Simulation summary

Task: estimate the PBEsol result for tetragonal In₂BiAs (I4̄2d).
Answer: net magnetization 0.00 Bohr magnetons per atom

Task: estimate the r2SCAN result for tetragonal Dy₅InGe₂ (I4/mcm) (remark: 4f moments left out; the magnetic order is undecided).
Answer: net magnetization 0.09 Bohr magnetons per atom

Task: estimate the r2SCAN+rVV10 result for rhombohedral La₆SbI₈ (R3̄).
Answer: net magnetization 0.00 Bohr magnetons per atom

Task: estimate the HSE06 result for Ba9Nb10O30 (P-1).
Answer: net magnetization 0.06 Bohr magnetons per atom